Ca₃AlN₃ (space group Cmce), T/K = 300 by DFT (r2SCAN) -> lattice thermal conductivity (a) 3.5 W/(m K), lattice thermal conductivity (b) 5.3 W/(m K), lattice thermal conductivity (c) 4.5 W/(m K)
hexagonal Li₂O₂ (space group P6₃/mmc), n-type carriers by r2SCAN + SOC -> Seebeck coefficient at 300 K (doping 1e+18 per cm³) -534 μV/K, Seebeck coefficient at 300 K (doping 1e+19 per cm³) -337 μV/K, Seebeck coefficient at 300 K (doping 1e+20 per cm³) -156 μV/K, Seebeck coefficient at 300 K (doping 1e+21 per cm³) -46 μV/K